{"formula": "OsY₃", "sg": "#62", "case": "DFT-r2SCAN optimised structure, c0 < a0 < b0", "xc": "r2SCAN + Boltzmann transport with a constant mean free path", "remark": "this method missed its lab check; the bands' parts of the mean Hall coefficient nearly cancel, so unequal scattering could change even its sign", "nH(295 K) from the magnitude of the mean Hall coefficient [×10²² cm⁻³]": 1.19, "Hall mobility per nm of mean free path at 295 K [cm²/Vs]": 1.61}
{"formula": "Al₂CNb₃", "sg": "#213", "case": "r2SCAN-relaxed structure", "xc": "r2SCAN + Boltzmann transport with a constant mean free path", "remark": "this method missed its lab check", "nH(295 K) from the magnitude of the mean Hall coefficient [×10²² cm⁻³]": 0.480, "Hall mobility per nm of mean free path at 295 K [cm²/Vs]": 3.72}
{"formula": "molybdenum diarsenide", "sg": "#12", "case": "structure optimized with r2SCAN, axes chosen so that a > c > b", "xc": "r2SCAN + spin-orbit coupling + Boltzmann transport with a constant mean free path", "remark": "the same calculation in r2SCAN missed its lab check; so anisotropic that a polycrystal's value can lie far from the mean", "nH(295 K) from the magnitude of the mean Hall coefficient [×10²² cm⁻³]": 2.87, "Hall mobility per nm of mean free path at 295 K [cm²/Vs]": 0.796}
{"formula": "Li₃Sn₄Zn₂", "sg": "#194", "case": "r2SCAN-relaxed structure", "xc": "r2SCAN + spin-orbit coupling + Boltzmann transport with a constant mean free path", "remark": "the same calculation in r2SCAN missed its lab check", "nH(295 K) from the magnitude of the mean Hall coefficient [×10²² cm⁻³]": 0.488, "Hall mobility per nm of mean free path at 295 K [cm²/Vs]": 3.74}